Calculated properties

1. CoNi2Zn(100) surface in I4/mmm, #139, 3.5 Å film: DFT-LDA work function Φ 4.67 eV
2. InS in Pnnm, #58, Fe_{S}, 1 in 16: hybrid DFT (HSE06) ΔE_sub 3.45 eV
3. Mg2AuGa2 in C2/m, Ag substituting for Mg (9-fold site), 1 in 12: DFT (r2SCAN) ΔE_sub 0.82 eV
4. In2SeS in P3m1, #156, S_{i}^0, 36-atom cell: DFT-LDA theoretical largest energy gap near the Fermi level 0.324 eV, theoretical HOMO-LUMO gap 0.324 eV
5. Ba5LaO6 in C2/m: v2-sregTM DOS near EF (about ±0.4 eV) 0.198 states/eV per atom
6. Hf2ZrNbN3(11-20) surface in R3m, #160, 7.9 Å film: r2SCAN+rVV10+SOC work function Φ 3.48 eV
7. Zr6N6Te2S in P-31m, #162: hybrid DFT (HSE06) largest normal-mode wavenumber at the simulation cell's Brillouin-zone center 659.6 1/cm
8. TaW3S4Se4 in Pmm2: DFT-LDA DOS near EF (about ±0.4 eV) 0.286 states/eV per atom
9. Ti3FeCo2 in P4/mmm, #123: r2SCAN+rVV10 (remark: doubtful) net spin moment 0.30 Bohr magnetons per atom
10. Al2O3 in C2/c, (010) surface, 11.5 Å film: sX-LDA theoretical smallest valence-to-conduction band gap at the same k-point 5.010 eV [measured: bulk Al2O3 (α, R-3c): band gap = 8.8 eV (300 K)]
11. Ta6Co7 in R-3m, (10-11) surface, 12.3 Å film: DFT (r2SCAN) average nearest-neighbor distance 2.470 Å, distance between the top and bottom atomic planes of the slab 11.60 Å, minimum nearest-neighbour distance 2.335 Å
12. As2Te2S in C2/m, #12: rev-vdW-DF2 average volume per atom 25.9 Å³/atom
13. Cr8Ru5, (10-11)-oriented slab, about 8 Å thick, with Ta for the outermost Cr: DFT (PBEsol) DOS near EF (about ±0.2 eV) 1.228 states/eV per atom
14. MgAg2SnTe2Se2 in Fmm2: SevenNet-l3i5 (machine-learned potential) formation energy per atom -0.40 eV atom⁻¹
15. V2In in I4/mmm, #139: DFT (PBEsol) elastic modulus C33 220.4 GPa, elastic modulus C44 111.4 GPa, Poisson's ratio νH in the Hill approximation 0.245, vL (polycrystal) 5.897 km/s, transverse acoustic velocity vT in polycrystalline form 3.429 km/s, Debye temperature ΘD from the average sound velocity 453.9 K
16. MoRuAl(110) surface in I4mm, #107, 6.2 Å film: r2SCAN+SOC surface energy σ 2.56 J/m2
17. Mg2GeO4 in Pbam, (010) surface, 9.0 Å film: MS-PBEl ionization energy 6.53 eV
18. Ni3InSn2 in P6/mmm, #191, V_{In}^0, 36-atom cell, from the pure elements: hybrid DFT (HSE06) (remark: doubtful: it includes the strain energy of another functional's geometry) E_f 2.59 eV
19. BaMgAu in P4/nmm, (101) surface, 15.9 Å film: DFT (r2SCAN) DOS near EF (about ±0.2 eV) 0.680 states/eV per atom
20. MgPbSnSe3 in P3m1, #156: WC (remark: doubtful: it includes the strain energy of another functional's geometry) formation energy per atom -0.71 eV atom⁻¹
21. Ti6Rh7Al16 in Fm-3m, #225, Zr_{Ti}, 1 in 6: r2SCAN-L ΔE_sub -0.47 eV
22. KNaTiF6 in P312, #149, Ti_{i}^0, 27-atom cell: hybrid DFT (HSE06) theoretical largest energy gap near the Fermi level 3.435 eV, theoretical HOMO-LUMO gap 2.145 eV, cell spin magnetic moment 2 μ_B, maximum atom-resolved spin moment 0.779 μ_B
23. Mg3HgS4 in Cmmm, #65, P_{S} (next to 2 Hg and 4 Mg), 1 in 16: DFT (r2SCAN) lattice parameter a 7.445 Å, length of lattice vector b 10.81 Å, cell length c 3.734 Å, average of the 6 shortest interatomic distances from the doping site 2.655 Å, change in cell volume per atom 0.674 %
24. β-SrCN2(10-10) surface in R-3m, #166, 6.8 Å film: hybrid DFT (HSE06) ionization energy 5.66 eV
25. La2LuNbO7 in Ama2, #40: DFT (r2SCAN) directionally averaged hole effective mass (harmonic mean) 1.604 m_e
26. Ba2As in I4/mmm, #139: optB88-vdW theoretical band gap 0.00 eV
27. Zr10AlSnSb4 in C2, #5, Sb_{i}^0, 32-atom cell, from the pure elements: hybrid DFT (HSE06) (remark: doubtful: it includes the strain energy of another functional's geometry) E_f 2.94 eV
28. Zn3Al2Zr3N8 in Cm, #8, P_{N} (site 5 of 6), 1 in 16: r2SCAN+rVV10 ΔE_sub 0.85 eV
29. KAg2AlF6 in R-3, #148, Pb_{Al}, 1 in 4: TM (remark: doubtful: it includes the strain energy of another functional's geometry) ΔE_sub 6.74 eV
30. MgAg2In in Fm-3m, #225, Cd_{Ag}, 1 in 16: DFT (r2SCAN) (remark: doubtful) DOS near EF (about ±0.4 eV) 0.237 states/eV per atom
31. La2Zr2O7 pyrochlore, Te_{Zr}, 1 in 8: HSE12 theoretical largest energy gap near the Fermi level 4.779 eV, theoretical HOMO-LUMO gap 4.779 eV
32. Be2ZnSe3(010) surface in Cc, #9, 16.9 Å film: DFT (r2SCAN) ionization energy 6.08 eV